## K₇CaLu₂B₁₅O₃₀ (R32, rhombohedral)
r2SCAN results
principal component of the electric field gradient at the calcium site: -4.16 ×10²¹ V/m²
calcium electric field gradient (EFG) asymmetry parameter: 0.00
absolute value of eQV_zz/h at the calcium nucleus: 4.10 MHz
frequency of the uppermost Ca NQR line: 0.879 MHz
principal component of the electric field gradient at the lutetium site: -7.29 ×10²¹ V/m²
lutetium electric field gradient (EFG) asymmetry parameter: 0.00

## MgRh4Ir3 (C2/m)
r2SCAN results
density of states at the Fermi energy including spin-orbit interaction: 0.83 per eV per atom
cohesive energy with SOC: 5.38 eV/atom

## Ti₃TaO₈ (P1, triclinic)
r²SCAN+U results
energy above hull (E_hull): 11 meV atom⁻¹
crystallographic density Dx: 5.82 g cm⁻³
formation energy per atom including spin-orbit coupling: -3.258 eV/atom

## C₂H₄N₂O₄ (P1̄, triclinic)
r²SCAN+rVV10 shifted to the HSE06 gap results
RI (long-wavelength limit): 1.62
ε∞: 2.62
refractive index at 589 nm: 1.64
zero-frequency electronic birefringence Δn(0): 0.336
birefringence (λ = 589 nm): 0.356
Abbe number Vd: 41

## indium sesquioxide (R3̄, rhombohedral)
r2SCAN results
calculated band gap Eg: 1.81 eV
observed: In2O3 (Ia-3): band gap = 2.8 eV (indirect)

## Li₂PbRh₂O₆ (C2/m, monoclinic)
r2SCAN results
calculated minimum direct band gap: 1.62 eV
calculated Eg (with SOC): 1.26 eV

## AlNS₂Cl₆ (P2₁/m, monoclinic)
r²SCAN+rVV10 results
E_f: -0.85 eV/atom

## Ta₃Rh₂Ir (P4/mmm, tetragonal)
r2SCAN results
wavelength of the reflectance dip: 720 nm
reflectivity at the dip wavelength: 45 %

## Bi₂Po₂Se (R3̄m, rhombohedral)
r²SCAN+rVV10 results
principal component of the electric field gradient at the selenium site: 1.37 ×10²¹ V/m²
selenium electric field gradient (EFG) asymmetry parameter: 0.00

## Mg₄AgAu (C2/m, monoclinic)
r2SCAN results
plasma energy ħω_p: 6.89 eV
root-mean-square Fermi velocity: 11.4 ×10⁵ m/s
ρ0λ product: 12.4 ×10⁻¹⁶ Ω m²
lowest Drude plasma frequency: 5.88 eV
largest intraband plasma frequency: 7.52 eV
resistivity–mean free path product along the best axis: 10.7 ×10⁻¹⁶ Ω m²

## Cs₅V₂S₆ (C2/c, monoclinic)
r²SCAN+rVV10 results
shortest V–S bond length: 2.20 Å
shortest Cs–S bond length: 3.36 Å

## Tb3Ni7B2 (P63/mmc)
r2SCAN results
average net Bader charge per Tb atom: 1.38 e
average net Bader charge per Ni atom: -0.49 e
average net Bader charge per B atom: -0.35 e